DFT results

crystal; system; functional; remark; quadrupole coupling C_Q of ⁷¹Ga [MHz]
a-InGaZnO4 (cooling rate 3 K/ps); "Ga atom (bonded to 4 O; to 5 O without the defect; 3.41 Å from the defect) at interstitial H (charge -1; as H on metal; nearest metals Zn at 1.6 Å, In at 1.8 Å, In at 3.4 Å, In at 3.4 Å and Zn at 3.4 Å)"; HSE06 on r2SCAN geometries; "such values missed their lab check; a learned potential made the glass; usually not the lowest form at this charge; includes a lasting rearrangement of the glass"; 19.8